Calculated properties

| compound | case | theory | remark | result |
|---|---|---|---|---|
| cyclo[C(CH(CH2)2)CHCC(CH3)(O)CHCH](ads) on Ru(10-15) | - | rev-vdW-DF2 | - | net Bader charge of the adsorbate -1.49 e; adsorption-induced work function change at a coverage of one adsorbate per 1.69 nm² -0.43 eV; highest adsorbate normal-mode frequency (harmonic approximation) 3015 1/cm |
| (benzene)(1,3-cyclohexadiene)ruthenium adsorbed on Mo(110), with half a layer of O in threefold hollows (2×1) | molecular adsorption, coverage 0.89 nm⁻² | r2SCAN+rVV10 | partly dissociated, with a bond stretched by over 18%; at best metastable, as a reacted form is lower in r2SCAN+rVV10 | net Bader charge of the adsorbate 0.10 e; work function change upon adsorption -1.23 eV |